| compound | symmetry | case | method | result |
|---|---|---|---|---|
| Nb₁₈Fe₄O₅₁ | C2/m | - | r2SCAN meta-GGA | site magnetic moment (max.) 3.47 μB; spontaneous magnetization 0.00 T; min(E_non-FM) − E_FM -384 meV per magnetic atom |
| PtNi₇Co₄H | P4/mmm | double counting: fixed, bands: r2scan, kelvin: 600 | r²SCAN+DMFT at 600 K with a fixed double counting | magnetic-ion contribution to the states at the poorer edge of the DMFT gap (0 if there is no gap or a wide band sets it) 0.00 % |